formula	system	method	average in-plane normal stress, (σ_1 + σ_2)/2, tension positive [GPa]
charge-compensated Be-doped tetragonal Hf0.5Zr0.5O2 (P42/nmc) with Be on 3.12% of cation sites and vacancies on 1.56% of O sites	lattice-matched to the polar phase's (001) plane under -2% biaxial strain, own minimum-energy orientation, cation disorder from a single Zr16Hf15BeO63 SQS	r²SCAN+rVV10	-8.1
Zn/Hf co-substituted wurtzite AlN with cation-site fractions of 16.7% Zn and 16.7% Hf	(0001) film, equibiaxial strain +3%, one SQS realization, cell contents Al32Zn8Hf8N48	r²SCAN+rVV10	9.2